Computed values

Formula, Symmetry, Case, Method, Local magnetic moment on Cd [Bohr magnetons]
Ni (nickel), Fm3̄m, "foreign Cd atom on the (111) crystal face, surface: unreconstructed (557), step type: A, terrace width: 12.0 Å, step length per Cd: 7.3 Å, substitution site: step-edge Ni", RPBE on rescaled PBEsol geometries, 0.0